{"compound": "wurtzite GaN", "space_group": "P63mc", "system": "Fe on Ga's site next to Ge on Ga's site, charge 0, spin 2, about C1 symmetry, nucleus: Ga with 4 N at 1.92 to 1.96 Å, 3.15 Å from the atom with the most spin, the higher in isotropic coupling's size of 2 such", "method": "DD-PBE0 on HSE06 geometries", "remark": "the isotropic part lacks core polarization", "isotropic ⁶⁹Ga hyperfine coupling a [MHz]": 11.1, "axial ⁶⁹Ga hyperfine coupling b (A∥ = a + 2b) [MHz]": 0.81}
{"compound": "β-Ga2O3", "space_group": "C2/m", "system": "F on O's site next to Zn on Ga's site, charge +1, spin 1/2, on the Ga site with 4 O at a mean 1.84 Å and the O site with 3 Ga at a mean 1.91 Å, about C1 symmetry, nucleus: Ga with 4 O at 1.82 to 1.88 Å, 3.28 Å from the atom with the most spin", "method": "DD-PBE0 on HSE06 geometries", "remark": "the isotropic part lacks core polarization", "isotropic ⁶⁹Ga hyperfine coupling a [MHz]": -31.0, "axial ⁶⁹Ga hyperfine coupling b (A∥ = a + 2b) [MHz]": 0.48}